Relaxed structures from a DFT study of interstitial H near the interface of amorphous HfO2 on amorphous In2O3

They can include metastable forms and reference structures, such as a clean host or a free molecule. Learned potentials proposed many of the starting structures, and made any amorphous part.

A periodic cell (HHf80In104O316, charge +1), relaxed in HSE06:
501
Lattice="11 11 0 -11 11 0 0 0 26.2338" pbc="T T T"
O -0.133 9.493 0.01
O -0.122 20.503 0.029
Hf -3.283 8.117 0.222
Hf -5.39 5.476 0.32
O -1.483 7.174 0.295
Hf 7.726 8.118 0.26
O -5.222 9.461 0.303
O 5.78 9.467 0.312
Hf -5.426 16.505 0.347
O -1.471 18.182 0.328
O -0.03 4.541 0.389
O -0.009 15.527 0.401
In 1.787 5.656 0.521
O 3.869 6.442 0.522
In 1.811 16.64 0.539
O 3.899 17.421 0.485
In -1.186 11.225 0.645
O 1.022 11.845 0.582
O -9.976 11.862 0.594
In 9.815 11.231 0.683
O -3.287 11.858 0.75
O 7.717 11.875 0.768
O 2.686 3.674 1.005
O 2.701 14.654 0.996
O -8.259 9.72 1.111
O 2.707 9.692 1.112
In -6.808 8.279 1.323
In 4.218 8.308 1.339
In 0.724 2.911 1.442
In -5.304 11.352 1.402
In 5.709 11.356 1.422
In 0.74 13.884 1.424
O -4.479 7.107 1.577
O 6.503 7.118 1.614
O -7.237 12.304 1.619
O 3.759 12.276 1.621
O -2.352 9.362 1.661
O 8.641 9.36 1.697
In -0.268 8.319 1.884
O -1.121 12.949 1.942
In -0.23 19.3 1.892
O -1.126 1.983 1.961
In -3.075 13.853 2.037
In 7.906 13.883 2.048
O 1.572 18.206 2.026
O 1.464 7.155 2.05
O -5.418 15.611 2.123
O 5.563 15.616 2.111
In -8.915 11.177 2.458
In 2.084 11.156 2.464
O -4.894 13.017 2.644
O 6.09 13.036 2.647
In -6.798 14.099 2.701
In 4.189 14.078 2.699
O 0.918 4.684 2.911
O -2.703 15.73 2.932
O 0.993 15.723 2.902
O 0.224 10.118 3.077
O 0.25 21.105 3.054
O -2.809 4.717 3.178
O 1.303 1.948 3.336
O -6.71 7.517 3.337
O 4.185 7.627 3.333
In -3.509 9.311 3.324
O -5.382 10.24 3.274
O 5.633 10.245 3.28
O 1.321 12.947 3.301
In -4.686 6.07 3.433
In 7.483 9.283 3.37
In -4.396 16.929 3.414
In -0.869 5.373 3.622
In -0.848 16.305 3.595
O -0.983 7.452 3.718
O -0.877 18.408 3.728
In 2.373 6.474 3.754
In 2.354 17.437 3.759
In -0.762 1.549 4.019
In -0.741 12.485 3.978
O 3.468 4.565 4.149
O -2.766 13.086 4.141
O 8.213 13.064 4.108
O 3.477 15.545 4.146
O 7.244 7.595 4.42
O -3.856 7.67 4.415
O -8.313 10.593 4.511
O 2.648 10.608 4.541
In 1.581 3.62 4.647
In -4.678 12.017 4.593
In 6.313 12.015 4.606
O -6.662 13.095 4.661
O 4.326 13.067 4.664
In 1.591 14.596 4.652
In -6.761 9.087 4.8
In 4.204 9.122 4.807
O -0.605 3.501 4.939
O -3.093 10.513 4.941
O -0.548 14.444 4.855
O 7.895 10.514 4.963
In 0.807 20.607 5.021
In 0.778 9.604 5.058
O 2.256 19.049 5.214
In -2.905 3.81 5.286
O 2.225 8.063 5.253
O -4.699 5.14 5.376
O -4.598 16.071 5.39
O 1.292 5.616 5.535
In -2.109 7.578 5.568
In -2.719 14.607 5.59
O -1.79 16.495 5.631
O 1.295 16.592 5.556
In -1.983 18.527 5.586
O -0.302 0.484 5.708
O -1.802 5.569 5.742
O -0.306 11.463 5.707
In -6.223 14.804 5.825
In 4.736 14.787 5.827
O 5.081 10.755 6.135
In -7.795 11.92 6.124
O -5.91 10.785 6.155
In 3.211 11.899 6.185
O -4.352 13.464 6.238
O 6.673 13.526 6.212
O 1.821 2.564 6.423
O 1.811 13.526 6.421
O -0.613 19.911 6.444
O -0.675 8.88 6.467
O -6.377 8.014 6.597
O 4.622 8.015 6.597
In 8.993 10.544 6.684
In -2.023 10.552 6.682
In -0.198 4.88 6.892
In 2.635 6.772 6.932
In -0.233 15.909 6.926
In 2.6 17.747 6.932
In 6.035 6.458 7.072
O 7.652 7.898 7.109
O 4.211 5.307 7.236
In -5.043 6.415 7.181
O -3.425 7.916 7.151
O 4.132 16.29 7.207
O -6.81 13.433 7.476
O 4.215 13.424 7.454
O -1.384 14.155 7.496
In 0.357 1.573 7.563
O -9.093 10.913 7.61
In 0.346 12.583 7.558
O 1.878 10.889 7.666
O -1.048 3.175 7.789
In -5.298 9.418 7.842
In 5.663 9.479 7.85
In -5.022 12.443 7.885
In 6.052 12.518 7.909
O 1.588 5.056 8.101
O -3.623 10.839 8.051
O 7.402 10.851 8.055
O 1.516 15.93 8.13
O -0.966 17.37 8.269
O 10.141 11.089 8.413
O -0.913 11.158 8.396
O 1.603 7.736 8.461
O 1.634 18.666 8.487
In 2.918 3.61 8.584
O -3.782 5.271 8.575
O -1.09 5.973 8.627
In 0.324 9.36 8.623
In 2.942 14.574 8.619
O -3.757 16.209 8.615
In 0.411 20.309 8.567
O 5.999 7.787 9.026
O -6.277 11.014 8.995
O 4.696 11.073 8.967
In -2.719 18.216 9.012
In -2.807 7.242 9.065
O -5.098 7.763 9.088
O 1.547 2.107 9.411
O 1.496 13.109 9.39
In -2.31 14.609 9.39
In -1.781 4.096 9.501
O -1.572 8.906 9.572
In -8.279 11.314 9.607
O -4.449 13.464 9.613
In 0.656 17.055 9.619
In 0.828 6.172 9.669
In 2.666 11.194 9.711
O 6.528 13.383 9.706
O -1.424 19.892 9.675
In -2.431 10.859 9.976
In 8.642 10.876 10.011
O 4.114 15.228 10.126
In 6.131 15.433 10.135
In -5.051 15.545 10.12
O -0.609 15.441 10.21
O 3.94 4.226 10.264
O -9.562 9.92 10.399
O 1.214 9.935 10.479
O -1.615 1.851 10.647
O 0.084 4.431 10.608
O -1.744 12.872 10.614
O -4.336 10.063 10.842
O 6.73 10.189 10.819
In -5.398 11.873 10.875
In 5.517 11.939 10.871
O 3.834 9.001 11.022
In 5.842 8.216 11.064
In 0.336 13.801 11.076
O -3.075 18.358 11.128
In 0.335 2.458 11.169
O -2.969 4.356 11.225
O -3.188 7.344 11.172
O 0.095 7.28 11.203
In -5.34 7.989 11.158
O -7.367 12.136 11.347
O 3.59 18.383 11.285
O 3.55 12.138 11.385
O -3.323 15.304 11.362
O 0.482 18.118 11.36
O 1.732 15.609 11.524
O 5.613 6.125 11.584
O -5.226 5.817 11.705
In -1.272 19.291 11.738
O 2.114 6.215 11.771
In -1.49 8.341 11.813
In 1.835 8.405 11.855
H 3.937 9.432 11.887
In 3.697 16.347 11.917
In 2.009 19.556 11.864
O -1.988 10.345 12.04
In 3.819 5.287 12.181
O 8.985 10.254 12.164
In 8.337 13.635 12.401
O -4.267 12.224 12.522
O 6.714 12.328 12.501
In -2.73 13.626 12.471
In 0.193 5.529 12.731
O 0.911 12.525 12.719
In 0.201 16.423 12.734
In -3.401 16.954 12.682
O 1.092 1.509 12.83
In -3.356 5.887 12.758
O -0.705 3.643 12.936
O -0.773 14.625 12.903
In -7.871 13.16 13.109
In 2.996 13.246 13.096
O -6.407 14.608 13.141
O 4.477 14.652 13.109
O -5.188 8.698 13.166
O 5.847 8.746 13.186
In -3.837 10.291 13.216
In 7.084 10.401 13.167
O 0.21 19.956 13.226
O 0.164 8.999 13.281
In -0.517 10.954 13.34
O -1.488 17.755 13.294
O -1.527 6.773 13.351
O 3.066 8.879 13.527
O -7.91 9.015 13.578
In 10.209 10.71 13.782
O 1.743 3.9 14.016
O -1.736 12.527 14.026
O 9.312 12.577 13.996
O 7.282 14.59 14.113
O 4.001 17.029 14.144
O 4.101 6.019 14.229
O -3.762 14.445 14.243
O 1.683 14.762 14.212
O 3.67 11.912 14.548
O 0.856 17.279 14.531
Hf 0.207 2.628 14.56
O -4.342 6.076 14.567
O -2.264 9.271 14.64
O -7.325 11.928 14.643
Hf 0.131 13.594 14.599
O -4.207 16.999 14.561
O 0.737 6.341 14.663
Hf -6.456 8.047 14.7
Hf 4.55 8.06 14.759
In 2.258 10.337 14.761
In -8.775 10.372 14.84
Hf 5.419 15.321 14.765
O 9.001 9.261 14.912
Hf -5.532 15.284 14.89
Hf -0.491 18.75 14.967
Hf -0.564 7.963 15.08
O 6.988 11.317 15.134
O 0.545 11.497 15.123
O -4.101 11.328 15.162
O -10.477 11.502 15.179
Hf 2.414 5.473 15.47
Hf 2.464 16.433 15.473
Hf -3.035 13.158 15.647
Hf 7.98 13.252 15.558
O -1.248 3.617 15.651
O 1.19 8.784 15.705
O -1.292 14.569 15.68
O 1.069 19.75 15.726
O -4.828 8.421 15.843
O 3.613 3.848 15.919
O 6.18 8.343 15.88
O 3.632 14.83 15.928
O 3.876 9.71 16.027
O -7.161 9.701 16.091
O -1.801 6.5 16.232
Hf -6.055 11.585 16.228
Hf 4.943 11.604 16.164
O 5.93 13.582 16.175
O -1.678 17.459 16.212
O 3.308 7.158 16.282
O -5.075 13.579 16.304
O 3.299 18.16 16.268
O 0.99 2.441 16.536
Hf -3.859 6.823 16.455
Hf -2.906 10.015 16.466
Hf -3.76 17.835 16.455
Hf 8.2 10.16 16.625
O -1.832 11.767 16.595
O 9.167 11.949 16.574
O 0.912 13.41 16.603
O -5.295 5.337 16.691
O -5.207 16.342 16.713
O -0.973 9.275 16.878
Hf -1.583 4.722 17.256
O 1.745 5.047 17.327
Hf -1.575 15.68 17.297
O 1.74 16.033 17.328
O -0.804 20.817 17.308
Hf 0.119 0.727 17.441
O -2.968 3.257 17.42
Hf 2.258 8.494 17.37
O 6.239 10.659 17.436
Hf 0.111 11.741 17.395
Hf 2.284 19.524 17.351
O -4.726 10.683 17.489
O -2.933 14.191 17.51
Hf 2.591 3.114 17.632
O 3.668 12.131 17.582
Hf 2.587 14.102 17.635
O 8.037 8.367 17.717
O -7.266 12.188 17.669
O -3.178 8.344 17.768
O -9.314 10.45 17.791
O 1.51 10.374 17.893
Hf -4.714 14.975 18.038
Hf 6.245 14.979 17.987
O 0.666 7.459 18.125
O 0.665 18.471 18.124
O -3.357 5.605 18.244
O -3.287 16.605 18.252
O 4.422 14.381 18.552
O -6.578 14.49 18.558
O -0.379 4.429 18.771
Hf -1.079 8.595 18.815
O -2.493 10.338 18.828
O -0.362 15.422 18.788
O 1.508 1.651 18.946
O 8.337 10.472 18.884
O 1.529 12.656 18.944
Hf -0.978 19.598 18.904
O -0.884 12.523 19.044
O -0.908 1.532 19.078
Hf -4.407 9.644 19.129
Hf 6.517 9.689 19.145
O -7.837 9.007 19.186
O 3.233 9.04 19.151
Hf 1.206 5.803 19.35
O 5.884 7.812 19.343
Hf 1.22 16.809 19.35
O -5.166 7.821 19.381
Hf -8.045 11.13 19.363
Hf 2.928 11.138 19.368
O 3.135 6.279 19.546
O 2.138 3.878 19.622
O 2.149 14.88 19.611
O 3.145 17.259 19.567
O -1.954 7.179 19.91
O -6.023 10.671 19.933
O 4.968 10.752 19.914
O -1.968 18.205 19.968
Hf 0.247 2.908 20.133
Hf 0.263 13.902 20.13
O 6.137 15.442 20.069
O -4.831 15.45 20.103
Hf -3.855 6.373 20.209
Hf -3.835 17.393 20.246
O -0.487 9.875 20.252
O -0.518 20.918 20.32
Hf -2.037 11.567 20.433
Hf -6.98 7.661 20.506
Hf 4.028 7.66 20.487
Hf 8.935 11.595 20.465
Hf -6.899 14.642 20.522
Hf 4.107 14.643 20.519
O 0.492 7.398 20.628
O -3.778 12.776 20.614
O 0.469 18.451 20.604
O 7.208 12.79 20.657
O -7.306 12.68 20.779
O 3.671 12.686 20.806
O -3.794 10.224 21.062
O 7.132 10.208 21.119
O 0.288 4.885 21.17
O -9.054 10.726 21.216
O 1.945 10.72 21.203
O 0.309 15.902 21.162
O -2.574 5.116 21.299
O -1.386 13.441 21.342
O -2.55 16.111 21.32
O -1.398 2.461 21.376
O -5.527 6.626 21.491
O 5.481 6.669 21.496
Hf -5.355 11.748 21.542
Hf 5.631 11.764 21.57
Hf 0.847 9.068 21.722
Hf -1.092 6.508 21.836
Hf -3.555 14.476 21.846
Hf 0.858 20.085 21.763
Hf 7.447 14.483 21.871
Hf -1.09 17.519 21.857
O 1.114 2.448 21.986
O 3.212 4.698 21.974
O -3.205 7.566 22.015
O 2.787 8.055 22.019
O 1.111 13.448 21.986
O 3.203 15.686 21.971
O 2.779 19.061 22.044
O -3.197 18.553 22.062
O -5.617 13.832 22.153
O 5.374 13.846 22.163
O -1.663 11.086 22.381
O 9.297 11.106 22.424
O -0.986 8.488 22.639
O -6.733 10.928 22.748
O -0.986 19.5 22.669
O 4.263 10.914 22.755
Hf -8.51 12.058 22.81
Hf 2.489 12.053 22.812
Hf -2.951 9.53 22.889
Hf 8.037 9.534 22.915
Hf 1.333 4.426 22.996
Hf 1.334 15.428 22.994
O 0.71 17.458 23.141
O -4.549 4.781 23.207
O 0.695 6.448 23.157
O -4.553 15.785 23.193
Hf -0.762 1.753 23.309
Hf -0.76 12.751 23.286
Hf -4.565 6.809 23.361
Hf 6.433 6.81 23.395
O -4.213 11.302 23.527
O -2.778 13.751 23.518
O -2.777 2.782 23.559
O -4.855 8.835 23.639
O 6.78 11.317 23.571
Hf -6.564 15.381 23.625
Hf 4.432 15.38 23.619
O 6.145 8.836 23.668
O 1.147 9.016 23.819
O -10.165 11.57 23.824
O 0.833 11.575 23.823
O -7.994 13.809 23.817
O 3.006 13.8 23.817
O 1.148 20.016 23.848
O -1.711 6.233 23.917
O 4.527 17.428 23.94
O -0.216 3.62 23.992
O 4.526 6.427 23.955
Hf 2.598 7.3 23.994
O -0.223 14.619 23.983
O -1.691 17.237 23.95
Hf 2.599 18.292 24.011
O 2.492 5.207 24.498
O 2.495 16.199 24.496
Hf -5.982 10.297 24.553
Hf 5.016 10.298 24.571
Hf -0.536 7.85 24.689
Hf -0.538 18.86 24.715
O -2.424 8.979 24.794
O 8.569 8.979 24.827
O -7.507 8.915 24.941
O 3.493 8.911 24.934
O -7.854 11.449 24.881
O 3.145 11.437 24.884
O -1.632 12.093 25.028
O 9.373 12.118 25.064
Hf -3.558 12.736 25.106
Hf 7.436 12.741 25.127
In -1.588 4.668 25.287
In -1.572 15.66 25.304
O -4.109 6.559 25.376
O -4.116 17.556 25.408
Hf -9.244 10.137 25.542
Hf 1.75 10.119 25.535
O -6.023 14.889 25.524
O 4.986 14.869 25.508
O 1.253 7.324 25.59
O -5.514 12.117 25.598
O 5.483 12.118 25.623
O 1.244 18.295 25.599
In 3.555 13.24 25.888
In -7.452 13.257 25.889
O -3.162 3.602 26.22
O -3.132 14.552 26.179

A periodic cell (HHf80In104O316, charge -1), relaxed in HSE06:
501
Lattice="11 11 0 -11 11 0 0 0 26.2338" pbc="T T T"
O -0.124 9.492 0.032
O -0.122 20.493 0.033
Hf -3.284 8.118 0.236
Hf 7.72 8.116 0.246
O -1.485 7.158 0.291
O -5.209 9.458 0.29
O 5.792 9.46 0.292
O -1.479 18.163 0.301
O -0.006 4.541 0.412
Hf -5.438 5.513 0.351
O 0.001 15.537 0.4
Hf -5.449 16.518 0.352
O 3.856 6.467 0.54
O 3.865 17.461 0.531
In 1.783 5.683 0.595
In -1.164 11.232 0.627
In 9.836 11.231 0.632
O -9.947 11.849 0.575
O 1.051 11.848 0.575
In 1.79 16.679 0.584
O -3.259 11.839 0.736
O 7.741 11.843 0.739
O 2.715 3.672 1
O 2.718 14.671 0.997
O -8.254 9.703 1.105
O 2.745 9.702 1.107
In 0.765 2.899 1.429
In -6.76 8.311 1.388
In 4.246 8.315 1.395
In -5.266 11.35 1.398
In 5.735 11.35 1.399
In 0.765 13.899 1.428
O -4.493 7.131 1.63
O 6.5 7.138 1.635
O -7.213 12.285 1.611
O 3.788 12.283 1.609
O -2.353 9.32 1.696
O 8.648 9.322 1.703
O -1.092 1.956 1.91
In -0.283 8.324 1.917
O -1.093 12.956 1.908
In -0.277 19.32 1.918
In -3.05 13.852 2.037
In 7.953 13.856 2.042
O 1.488 7.227 2.085
O -5.43 15.623 2.124
O 5.574 15.62 2.124
O 1.498 18.223 2.077
In -8.888 11.16 2.454
In 2.112 11.158 2.454
O -4.879 13.03 2.622
O 6.122 13.031 2.622
In -6.798 14.082 2.703
In 4.202 14.081 2.698
O 1.015 4.749 2.906
O 1.01 15.742 2.899
O -2.697 4.724 2.975
O -2.696 15.724 2.958
O 0.218 10.157 3.087
O 0.222 21.156 3.083
O -5.344 10.22 3.244
O 5.656 10.217 3.245
O 1.363 1.953 3.297
O 1.362 12.951 3.295
In -4.409 5.906 3.436
O -6.807 7.596 3.367
O 4.192 7.597 3.371
In -3.518 9.213 3.362
In 7.483 9.211 3.371
In -4.404 16.903 3.437
In -0.831 5.322 3.631
In -0.834 16.317 3.628
O -0.954 7.424 3.749
In 2.355 6.458 3.795
In 2.353 17.458 3.793
O -0.933 18.421 3.756
In -0.711 1.444 3.937
In -0.713 12.439 3.933
O -2.747 13.022 4.103
O 8.257 13.026 4.102
O 3.49 4.521 4.176
O 3.488 15.525 4.168
O -3.804 7.567 4.468
O 7.218 7.558 4.467
O -8.323 10.573 4.505
O 2.676 10.574 4.505
In -4.651 11.969 4.565
In 6.35 11.974 4.559
O -6.631 13.03 4.645
O 4.366 13.034 4.639
In 1.577 3.615 4.668
In 1.576 14.615 4.661
O -0.561 3.42 4.765
O -0.562 14.412 4.766
In -6.782 9.067 4.863
In 4.214 9.071 4.863
O -3.094 10.454 4.95
O 7.906 10.461 4.952
In 0.803 9.598 5.057
In 0.804 20.6 5.051
O 2.235 8.046 5.299
O 2.237 19.047 5.298
O -4.569 5.014 5.406
O -4.567 16.005 5.406
In -2.669 3.563 5.56
O 1.276 5.584 5.581
In -2.033 7.501 5.639
In -2.674 14.553 5.562
O 1.273 16.586 5.573
O -0.29 0.469 5.695
O -1.752 5.476 5.69
O -0.297 11.462 5.693
O -1.758 16.464 5.678
In -2.012 18.494 5.65
In -6.193 14.736 5.81
In 4.803 14.744 5.8
O -5.905 10.701 6.144
O 5.099 10.711 6.142
In -7.783 11.888 6.119
In 3.214 11.896 6.116
O -4.304 13.384 6.225
O 6.697 13.394 6.211
O 1.83 2.541 6.425
O 1.822 13.548 6.421
O -0.641 8.881 6.457
O -0.632 19.894 6.456
O -6.354 7.931 6.63
O 4.648 7.936 6.625
In -1.999 10.534 6.672
In 9.004 10.539 6.67
In 2.624 6.718 6.992
In -0.236 15.938 7.043
In 2.618 17.724 6.989
In -0.23 4.953 7.056
In -4.974 6.34 7.146
In 6.03 6.342 7.142
O 4.19 5.22 7.213
O -3.399 7.849 7.181
O 7.609 7.847 7.173
O 4.182 16.223 7.211
O -1.351 3.107 7.43
O 4.219 13.369 7.438
O -1.362 14.098 7.427
In 0.353 1.567 7.541
In 0.344 12.562 7.53
O -6.778 13.354 7.453
O -9.09 10.9 7.581
O 1.905 10.911 7.565
In 5.999 12.356 7.835
In -5.251 9.324 7.869
In 5.739 9.332 7.87
In -4.996 12.352 7.862
O -3.581 10.756 8.062
O 7.414 10.759 8.063
O 1.575 16.017 8.144
O 1.583 5.008 8.155
O -0.909 17.478 8.295
O -0.916 6.437 8.361
O -0.853 11.07 8.392
O 10.144 11.084 8.391
In 2.97 3.592 8.548
O 1.673 7.663 8.543
In 2.965 14.599 8.537
O -3.724 5.14 8.596
In 0.355 9.222 8.593
O -3.73 16.129 8.604
O 1.684 18.684 8.556
In 0.37 20.257 8.592
O 4.71 10.943 8.948
O -6.254 10.924 8.976
In -2.734 7.16 9.097
O 5.969 7.646 9.089
O -5.045 7.654 9.115
In -2.725 18.15 9.086
In -2.285 3.479 9.349
O 1.513 13.157 9.348
In -2.321 14.467 9.34
O 1.542 2.132 9.366
In -8.296 11.307 9.562
In 2.661 11.316 9.553
O -4.375 13.356 9.587
O 6.609 13.37 9.559
O -1.439 8.839 9.709
In 0.701 17.075 9.717
O -1.44 19.856 9.702
In 0.723 6.046 9.755
O -0.57 15.371 9.915
O -0.509 4.304 9.955
In -2.332 10.781 10.016
In 8.642 10.789 10.009
O 4.044 4.175 10.178
O 4.041 15.187 10.164
In -4.969 15.456 10.184
In 6.031 15.462 10.156
O -9.591 9.942 10.386
O 1.386 9.926 10.372
O -1.698 1.784 10.607
O -1.666 12.802 10.605
O -4.244 9.974 10.826
O 6.667 9.988 10.798
In -5.332 11.752 10.84
In 5.616 11.8 10.783
In 0.394 2.877 11.113
In 5.674 7.969 11.141
In 0.361 13.97 11.062
O -3.089 7.285 11.186
O 3.575 7.421 11.185
In -5.31 7.978 11.18
O 3.648 12.084 11.25
O -3.077 18.256 11.175
O -3.18 4.223 11.277
O -7.304 12.03 11.275
O -3.192 15.225 11.303
O 3.573 18.422 11.289
O 0.429 18.168 11.444
O 1.656 4.788 11.533
O 0.479 7.191 11.456
O 1.639 15.8 11.498
O -5.271 5.862 11.715
O 5.724 5.875 11.728
In -1.33 8.234 11.848
In -1.345 19.257 11.827
In 3.643 5.419 11.948
In 2.033 8.615 11.877
In 1.975 19.594 11.851
In 3.645 16.399 11.951
O -1.882 10.306 12.089
O 8.986 10.266 12.083
In -2.688 13.563 12.427
In 8.288 13.56 12.411
O -4.229 12.156 12.502
O 6.707 12.195 12.455
In -3.336 5.812 12.725
O 1.005 12.812 12.703
O 1.116 1.729 12.76
O -0.773 3.666 12.841
H 1.757 10.614 12.846
O -0.813 14.728 12.85
In -3.355 16.824 12.761
In -7.834 13.123 12.941
In 0.23 5.52 12.996
In 3.115 13.101 12.965
In 0.218 16.525 12.976
O -6.569 14.679 13.096
O 4.374 14.685 13.116
O -5.187 8.713 13.179
O 5.829 8.666 13.152
In -3.738 10.234 13.249
In 7.103 10.272 13.175
In -0.281 11.016 13.217
O 0.166 20.01 13.306
O -1.526 6.684 13.371
O 0.017 8.945 13.387
O -1.537 17.772 13.418
O -7.924 9.099 13.526
O 3.135 8.7 13.64
In 10.185 10.783 13.695
O -1.677 12.543 13.983
O 9.259 12.59 14.012
O 3.973 6 14.178
O 7.179 14.444 14.154
O -3.798 14.541 14.164
O 3.967 17.081 14.16
O 1.488 4.096 14.29
O 1.497 15.074 14.27
Hf 0.153 2.668 14.539
O -4.289 5.984 14.554
O 8.784 9.373 14.645
O -7.317 11.996 14.585
O 3.738 11.955 14.55
Hf 0.126 13.68 14.59
O -4.4 17.101 14.568
Hf 4.62 7.964 14.73
Hf -6.522 8.093 14.689
In 2.311 10.349 14.656
O 0.761 6.51 14.796
O -2.402 9.161 14.761
In -8.772 10.461 14.783
Hf -5.646 15.321 14.8
Hf 5.385 15.302 14.791
O 0.782 17.494 14.76
O 0.505 0.571 15.127
O 6.89 11.335 15.139
O 0.564 11.602 15.115
Hf -0.565 8.06 15.157
O -4.096 11.359 15.152
Hf -0.553 18.986 15.15
Hf 2.398 5.541 15.538
Hf 2.423 16.509 15.528
Hf -3.055 13.21 15.575
Hf 7.937 13.202 15.619
O -1.344 14.628 15.642
O -1.324 3.599 15.655
O 1.2 8.922 15.733
O 1.155 19.907 15.725
O 6.318 8.476 15.825
O 3.572 3.869 15.934
O -4.95 8.362 15.874
O 3.579 14.853 15.922
O 3.885 9.739 16.057
O -7.195 9.781 16.077
Hf -6.079 11.618 16.196
Hf 4.921 11.588 16.19
O -5.106 13.6 16.242
O -1.784 6.509 16.279
O 3.383 7.189 16.348
O 5.9 13.6 16.256
O -1.813 17.482 16.26
O 3.288 18.224 16.303
Hf -3.864 6.838 16.413
Hf 8.035 10.024 16.5
Hf -2.914 10.093 16.5
Hf -3.839 17.821 16.483
O 0.92 2.467 16.579
O -1.854 11.848 16.574
O 9.143 11.779 16.567
O 0.882 13.491 16.609
O -5.302 5.341 16.678
O -5.282 16.341 16.711
O -0.947 9.413 16.92
O -1.037 20.232 16.887
Hf -1.613 4.73 17.271
Hf 2.304 8.581 17.342
Hf 0.11 11.76 17.339
Hf -1.615 15.697 17.294
Hf 0.091 0.831 17.401
O 1.75 5.074 17.395
O 1.759 16.071 17.388
Hf 2.255 19.574 17.359
O -2.971 3.225 17.474
O -4.762 10.708 17.475
O 6.253 10.713 17.498
O -2.974 14.207 17.462
Hf 2.573 3.145 17.643
O -7.353 12.165 17.626
O 3.657 12.16 17.616
Hf 2.571 14.127 17.643
O -3.18 8.379 17.74
O 7.796 8.335 17.83
O -9.552 10.435 17.919
O 1.506 10.421 17.939
Hf -4.761 14.965 18.002
Hf 6.231 14.983 17.984
O 0.687 7.516 18.121
O 0.662 18.494 18.126
O -3.376 5.614 18.234
O -3.349 16.583 18.268
O -6.598 14.427 18.565
O 4.401 14.432 18.563
O -0.391 4.464 18.779
Hf -1.062 8.62 18.817
O -2.526 10.374 18.826
O 8.489 10.363 18.819
O -0.385 15.444 18.786
Hf -1.084 19.601 18.835
O 1.493 1.704 18.948
O 1.525 12.693 18.945
O -0.924 1.57 19.04
O -0.886 12.526 19.029
Hf -4.428 9.666 19.117
Hf 6.572 9.668 19.146
O -7.836 9.064 19.18
O 3.2 9.05 19.188
Hf 1.21 5.844 19.35
O -5.166 7.839 19.382
O 5.827 7.839 19.413
Hf -8.089 11.166 19.375
Hf 2.924 11.16 19.375
Hf 1.213 16.831 19.356
O 2.132 3.906 19.644
O 3.142 6.272 19.603
O 2.138 14.903 19.641
O 3.139 17.292 19.591
O -1.963 7.201 19.902
O -6.038 10.712 19.918
O 4.975 10.726 19.931
O -1.95 18.176 19.928
Hf 0.238 2.947 20.133
Hf 0.254 13.916 20.117
O -4.871 15.454 20.089
O 6.135 15.453 20.084
Hf -3.861 6.389 20.206
Hf -3.862 17.388 20.231
O -0.513 9.888 20.27
O -0.514 20.895 20.273
Hf -2.036 11.58 20.423
Hf 8.96 11.575 20.436
Hf -6.981 7.697 20.506
Hf 4.014 7.682 20.519
Hf -6.912 14.663 20.531
Hf 4.096 14.658 20.527
O 0.48 7.426 20.637
O -3.784 12.783 20.614
O 7.221 12.78 20.625
O 0.485 18.425 20.64
O -7.336 12.693 20.792
O 3.671 12.695 20.807
O -3.815 10.223 21.064
O 7.202 10.226 21.071
O 0.279 4.907 21.181
O -9.076 10.744 21.219
O 1.93 10.737 21.221
O 0.286 15.902 21.18
O -1.393 2.453 21.35
O -2.574 5.125 21.289
O -1.388 13.449 21.333
O -2.58 16.119 21.31
O 5.468 6.643 21.52
O -5.53 6.66 21.501
Hf -5.364 11.755 21.534
Hf 5.638 11.765 21.55
Hf 0.841 9.088 21.743
Hf 0.839 20.088 21.741
Hf -1.104 6.525 21.837
Hf -3.569 14.478 21.845
Hf 7.44 14.484 21.84
Hf -1.094 17.512 21.846
O 1.103 2.467 21.996
O 3.199 4.7 21.995
O -3.198 7.567 22.019
O 1.106 13.458 21.992
O 3.205 15.7 21.986
O -3.204 18.566 22.027
O 2.774 19.074 22.046
O 2.769 8.068 22.056
O -5.628 13.837 22.149
O 5.381 13.84 22.154
O -1.671 11.098 22.38
O 9.332 11.098 22.39
O -0.992 8.502 22.654
O -6.734 10.929 22.742
O 4.269 10.924 22.748
O -0.992 19.496 22.657
Hf -8.509 12.068 22.814
Hf 2.494 12.063 22.813
Hf -2.955 9.54 22.889
Hf 8.048 9.537 22.901
Hf 1.321 4.443 23.009
Hf 1.328 15.434 23.003
O -4.551 4.784 23.195
O 0.675 6.457 23.178
O -4.553 15.774 23.209
O 0.68 17.452 23.178
Hf -0.755 1.764 23.283
Hf -0.754 12.76 23.272
Hf -4.551 6.806 23.373
Hf 6.45 6.8 23.386
O -4.211 11.3 23.529
O 6.791 11.299 23.535
O -2.778 13.746 23.506
O 8.216 13.753 23.512
O -4.852 8.833 23.637
O 6.151 8.829 23.645
Hf -6.571 15.39 23.637
Hf 4.433 15.392 23.631
O 1.135 9.017 23.843
O -10.162 11.582 23.824
O 0.838 11.579 23.821
O -7.987 13.808 23.831
O 3.014 13.809 23.826
O 1.135 20.018 23.84
O -1.735 6.241 23.923
O -1.731 17.239 23.931
O -0.231 3.629 24.001
O 4.54 6.432 23.984
Hf 2.598 7.299 24.019
O -0.229 14.625 23.991
O 4.538 17.435 23.964
Hf 2.6 18.299 24.01
O 2.494 5.212 24.5
Hf -5.977 10.297 24.549
O 2.499 16.211 24.495
Hf 5.024 10.295 24.554
Hf -0.539 7.851 24.701
Hf -0.535 18.85 24.705
O -2.431 8.983 24.807
O 8.572 8.981 24.815
O -7.504 8.921 24.918
O 3.496 8.921 24.922
O -7.845 11.442 24.879
O 3.155 11.442 24.881
O -1.618 12.095 25.015
O 9.38 12.1 25.022
Hf -3.543 12.735 25.101
Hf 7.455 12.741 25.105
In -1.572 4.694 25.319
In -1.569 15.681 25.312
O -4.129 6.559 25.408
O -4.124 17.555 25.418
Hf -9.235 10.123 25.539
Hf 1.764 10.124 25.541
O -6.017 14.896 25.534
O 4.989 14.896 25.526
O 1.249 7.314 25.608
O -5.499 12.118 25.596
O 5.501 12.12 25.597
O 1.255 18.316 25.605
In -7.434 13.246 25.892
In 3.569 13.247 25.888
O -3.114 3.553 26.186
O -3.11 14.542 26.179
